Simulation summary

[rev-vdW-DF2] Si3H8 adsorbed on δ-Ni2Si(100) (b < a < c setting) with Ni termination (remark: an adsorbate has partly split): smallest bond length between Si of the adsorbate and Ni of the surface = 2.27 Å, d_min(Si_ads-Si_surf) = 2.88 Å, smallest bond length between H of the adsorbate and Ni of the surface = 1.56 Å, max. Si-H bond length (adsorbate) = 1.77 Å, max. Si-Si bond length (adsorbate) = 2.87 Å
[rev-vdW-DF2] Si2 on the Al/Ni-terminated (110) surface of NiAl: smallest bond length between Si of the adsorbate and Ni of the surface = 2.34 Å, smallest bond length between Si of the adsorbate and Al of the surface = 2.70 Å, silicon–silicon bond length in the adsorbate = 2.47 Å